[PET-OMat-S (machine-learned potential)] CaGa₂SiN₄ (I-42m, tetragonal): Hill-averaged shear modulus GH = 67.93 GPa, Young's modulus E in the Hill approximation = 175.5 GPa, elastic modulus C11 = 273.1 GPa, elastic modulus C12 = 98.97 GPa, elastic modulus C13 = 123.9 GPa, elastic modulus C33 = 129.3 GPa
[PET-OMat-S (machine-learned potential)] Nb₄Mo₃Ru₂ (P-3m1, trigonal): Hill-averaged shear modulus GH = 88.09 GPa, Young's modulus E in the Hill approximation = 233.8 GPa, elastic modulus C11 = 338.9 GPa, elastic modulus C12 = 162.8 GPa, elastic modulus C13 = 177.9 GPa, elastic modulus C33 = 312.2 GPa
[PET-MAD-S 1.6 (machine-learned potential)] Pb4Cd2Te5Se (C2/m): Hill-averaged shear modulus GH = 18.39 GPa, Young's modulus E in the Hill approximation = 48.02 GPa, highest Γ-point phonon frequency of the simulation cell = 125.1 cm⁻¹, ν (Hill average) = 0.305, polycrystalline longitudinal sound velocity = 2.927 km s⁻¹, polycrystalline transverse sound velocity = 1.549 km s⁻¹
[MACE-MPA-0+D3(BJ) (machine-learned potential)] MgV₂O₂F₈ (C2/m, monoclinic): Hill-averaged shear modulus GH = 10.61 GPa, Young's modulus E in the Hill approximation = 26.02 GPa, ν (Hill average) = 0.226
[MACE-MPA-0+D3(BJ) (machine-learned potential)] Be₂Ge₂PSb₃ (C2, monoclinic): Hill-averaged shear modulus GH = 28.59 GPa, Young's modulus E in the Hill approximation = 75.42 GPa, highest Γ-point phonon frequency of the simulation cell = 543.2 cm⁻¹, ν (Hill average) = 0.319, polycrystalline longitudinal sound velocity = 4.585 km s⁻¹, polycrystalline transverse sound velocity = 2.364 km s⁻¹
[r2SCAN] W₂S₅O (C2/m, monoclinic): Hill-averaged shear modulus GH = 14.46 GPa, Young's modulus E in the Hill approximation = 37.11 GPa, ν (Hill average) = 0.283, polycrystalline longitudinal sound velocity = 3.379 km s⁻¹, polycrystalline transverse sound velocity = 1.859 km s⁻¹, Debye temperature ΘD from the average sound velocity = 205.7 K
[PET-OMat-S (machine-learned potential)] Nb4PdPt3Ge4 (Pm): Hill-averaged shear modulus GH = 67.52 GPa, Young's modulus E in the Hill approximation = 181.4 GPa, highest Γ-point phonon frequency of the simulation cell = 264.1 cm⁻¹, energy of mixing ΔE_mix (reference states: NbPtGe and NbPdGe, both in space group Pnma) = -2.294 meV per atom, ν (Hill average) = 0.343, polycrystalline longitudinal sound velocity = 4.954 km s⁻¹
[MACE-MPA-0 (machine-learned potential)] Ti4CrPd3 (P4/mmm): Hill-averaged shear modulus GH = 42.42 GPa, Young's modulus E in the Hill approximation = 116.5 GPa, elastic modulus C11 = 187.5 GPa, elastic modulus C12 = 110.6 GPa, elastic modulus C13 = 146.3 GPa, elastic modulus C33 = 228.5 GPa
[HSE06+D3] AgNCO (P2₁/m, monoclinic): Hill-averaged shear modulus GH = 4.55 GPa, Young's modulus E in the Hill approximation = 12.20 GPa, ν (Hill average) = 0.342
[PET-MAD-S 1.6 (machine-learned potential)] Sc₆As₂SeS (Pm, monoclinic): Hill-averaged shear modulus GH = 43.60 GPa, Young's modulus E in the Hill approximation = 109.6 GPa, highest Γ-point phonon frequency of the simulation cell = 348.3 cm⁻¹, energy of mixing ΔE_mix (reference states: Sc₃AsSe and Sc₃AsS, both in space group P21/m) = 4.308 meV per atom, ν (Hill average) = 0.257, polycrystalline longitudinal sound velocity = 5.648 km s⁻¹
[PET-MAD-S 1.6 (machine-learned potential)] Ba₂Sr₃SnS₆ (C2, monoclinic): Hill-averaged shear modulus GH = 27.48 GPa, Young's modulus E in the Hill approximation = 68.57 GPa, highest Γ-point phonon frequency of the simulation cell = 248.3 cm⁻¹, energy of mixing ΔE_mix (reference states: Ba₅SnS₆ and Sr₅SnS₆, both in space group C2/m) = 9.676 meV per atom, ν (Hill average) = 0.248, polycrystalline longitudinal sound velocity = 4.504 km s⁻¹
[PBEsol] Li₃TaO₄ (lithium orthotantalate) (Pmn2₁, orthorhombic): Hill-averaged shear modulus GH = 18.24 GPa, Young's modulus E in the Hill approximation = 48.06 GPa, ν (Hill average) = 0.318, polycrystalline longitudinal sound velocity = 3.711 km s⁻¹, polycrystalline transverse sound velocity = 1.918 km s⁻¹, Debye temperature ΘD from the average sound velocity = 286.4 K
[EAM (force field)] Ti₃MoAl₂ (P-3m1, trigonal): Hill-averaged shear modulus GH = 30.71 GPa, Young's modulus E in the Hill approximation = 83.86 GPa, elastic modulus C11 = 165.7 GPa, elastic modulus C12 = 79.59 GPa, elastic modulus C13 = 64.54 GPa, elastic modulus C33 = 184.6 GPa
[EAM (force field)] Ni2CuAl (I-4m2): Hill-averaged shear modulus GH = 32.65 GPa, Young's modulus E in the Hill approximation = 85.91 GPa, elastic modulus C11 = 95.06 GPa, elastic modulus C12 = 61.40 GPa, elastic modulus C13 = 70.30 GPa, elastic modulus C33 = 110.5 GPa
[PET-OMAD-S (machine-learned potential)] In2GeS (I-42d): Hill-averaged shear modulus GH = 18.66 GPa, Young's modulus E in the Hill approximation = 49.48 GPa, elastic modulus C11 = 60.85 GPa, elastic modulus C12 = 41.02 GPa, elastic modulus C13 = 39.08 GPa, elastic modulus C33 = 66.16 GPa
[SevenNet-0 (machine-learned potential)] CsSr2O6I (R3): Hill-averaged shear modulus GH = 25.20 GPa, Young's modulus E in the Hill approximation = 66.10 GPa, elastic modulus C11 = 106.8 GPa, elastic modulus C12 = 51.45 GPa, elastic modulus C13 = 36.38 GPa, elastic modulus C33 = 76.29 GPa
[PET-OMat-S+D3(BJ) (machine-learned potential)] Zn₂SnGeN₄ (Pc, monoclinic): Hill-averaged shear modulus GH = 79.08 GPa, Young's modulus E in the Hill approximation = 202.6 GPa, highest Γ-point phonon frequency of the simulation cell = 703.2 cm⁻¹, energy of mixing ΔE_mix (reference states: ZnGeN₂ and ZnSnN₂, both in space group Pna21) = 3.388 meV per atom, ν (Hill average) = 0.281, polycrystalline longitudinal sound velocity = 6.433 km s⁻¹
[EAM (force field)] Ti₃Fe₂Al (P4/mmm, tetragonal) (remark: doubtful: it relaxed to a cell whose proportions differ from the given one's by over 8%): Hill-averaged shear modulus GH = 31.03 GPa, Young's modulus E in the Hill approximation = 83.01 GPa, elastic modulus C11 = 129.3 GPa, elastic modulus C12 = 57.81 GPa, elastic modulus C13 = 79.84 GPa, elastic modulus C33 = 85.47 GPa
[MACE-MPA-0 (machine-learned potential)] Cu₄In₃Bi (Pmm2, orthorhombic): Hill-averaged shear modulus GH = 16.87 GPa, Young's modulus E in the Hill approximation = 46.40 GPa, highest Γ-point phonon frequency of the simulation cell = 206.1 cm⁻¹, ν (Hill average) = 0.376, polycrystalline longitudinal sound velocity = 3.170 km s⁻¹, polycrystalline transverse sound velocity = 1.416 km s⁻¹
[LDA] Rb₄AuBr₂Cl (P2/m, monoclinic): Hill-averaged shear modulus GH = 8.45 GPa, Young's modulus E in the Hill approximation = 22.38 GPa, ν (Hill average) = 0.324, polycrystalline longitudinal sound velocity = 2.760 km s⁻¹, polycrystalline transverse sound velocity = 1.409 km s⁻¹, Debye temperature ΘD from the average sound velocity = 142.6 K
[PET-OMat-S+D3(BJ) (machine-learned potential)] W₃Se₄STe (P1, triclinic): Hill-averaged shear modulus GH = 33.64 GPa, Young's modulus E in the Hill approximation = 83.74 GPa, highest Γ-point phonon frequency of the simulation cell = 382.3 cm⁻¹, energy of mixing ΔE_mix (reference states: W₃S₅Te and W₃Se₅Te, both in space group Cm) = 1.883 meV per atom, ν (Hill average) = 0.244
[PBEsol] Mg4NiO5 (C2/m): Hill-averaged shear modulus GH = 117.4 GPa, Young's modulus E in the Hill approximation = 285.6 GPa, largest on-site spin moment = 1.550 μ_B, ν (Hill average) = 0.216, polycrystalline longitudinal sound velocity = 8.745 km s⁻¹, polycrystalline transverse sound velocity = 5.262 km s⁻¹
[MACE-MPA-0 (machine-learned potential)] V₄MoPt₅ (P4/mmm, tetragonal): Hill-averaged shear modulus GH = 126.3 GPa, Young's modulus E in the Hill approximation = 324.1 GPa, elastic modulus C11 = 457.6 GPa, elastic modulus C12 = 146.9 GPa, elastic modulus C13 = 156.9 GPa, elastic modulus C33 = 407.6 GPa
[PET-OMat-S (machine-learned potential)] Sn₂Ge₆S₄Te₃Se (Cm, monoclinic): Hill-averaged shear modulus GH = 17.76 GPa, Young's modulus E in the Hill approximation = 45.15 GPa, highest Γ-point phonon frequency of the simulation cell = 249.3 cm⁻¹, energy of mixing ΔE_mix (reference states: SnGe₃S₂Se₂ and SnGe₃S₂Te₂, both in space group R3m) = 0.896 meV per atom, ν (Hill average) = 0.271, polycrystalline longitudinal sound velocity = 3.310 km s⁻¹
[SevenNet-l3i5 (machine-learned potential)] Ti4AuAsN2 (P-6m2): Hill-averaged shear modulus GH = 56.40 GPa, Young's modulus E in the Hill approximation = 149.3 GPa, elastic modulus C11 = 221.9 GPa, elastic modulus C12 = 87.62 GPa, elastic modulus C13 = 112.5 GPa, elastic modulus C33 = 202.6 GPa
[MACE-MPA-0+D3(BJ) (machine-learned potential)] HRhS₂ (Pmn2₁, orthorhombic): Hill-averaged shear modulus GH = 21.02 GPa, Young's modulus E in the Hill approximation = 52.93 GPa, ν (Hill average) = 0.259
[vdW-DF3-opt2] NaHgPbSb (F-43m, cubic): Hill-averaged shear modulus GH = 9.58 GPa, Young's modulus E in the Hill approximation = 26.40 GPa, elastic modulus C11 = 50.65 GPa, elastic modulus C12 = 28.52 GPa, elastic modulus C44 = 8.71 GPa
[SevenNet-0 (machine-learned potential)] Ba₃Mg₄Au₄ (Immm, orthorhombic): Hill-averaged shear modulus GH = 14.19 GPa, Young's modulus E in the Hill approximation = 37.73 GPa, ν (Hill average) = 0.329, polycrystalline longitudinal sound velocity = 2.827 km s⁻¹, polycrystalline transverse sound velocity = 1.427 km s⁻¹, Debye temperature ΘD from the average sound velocity = 156.7 K
[MACE-MPA-0 (machine-learned potential)] AlTiSiN (P6₃mc, hexagonal) (remark: doubtful: it relaxed to a cell whose proportions differ from the given one's by over 8%): Hill-averaged shear modulus GH = 33.37 GPa, Young's modulus E in the Hill approximation = 93.31 GPa, elastic modulus C11 = 240.1 GPa, elastic modulus C12 = 133.9 GPa, elastic modulus C13 = 91.39 GPa, elastic modulus C33 = 261.8 GPa
[PET-OMat-S+D3(BJ) (machine-learned potential)] Cu4HfZrSe6 (Pm): Hill-averaged shear modulus GH = 22.80 GPa, Young's modulus E in the Hill approximation = 57.89 GPa, highest Γ-point phonon frequency of the simulation cell = 282.8 cm⁻¹, energy of mixing ΔE_mix (reference states: Cu₂HfSe₃ and Cu₂ZrSe₃, both in space group P21/m) = 0.276 meV per atom, ν (Hill average) = 0.270
[r2SCAN] Cd₄S₃Se (Pmmm, orthorhombic): Hill-averaged shear modulus GH = 37.46 GPa, Young's modulus E in the Hill approximation = 97.17 GPa, ν (Hill average) = 0.297, polycrystalline longitudinal sound velocity = 4.585 km s⁻¹, polycrystalline transverse sound velocity = 2.464 km s⁻¹, Debye temperature ΘD from the average sound velocity = 296.8 K
[PBEsol] LiNbRhIn (F-43m, cubic): Hill-averaged shear modulus GH = 71.26 GPa, Young's modulus E in the Hill approximation = 185.0 GPa, elastic modulus C11 = 215.1 GPa, elastic modulus C12 = 121.5 GPa, elastic modulus C44 = 94.49 GPa, ν (Hill average) = 0.298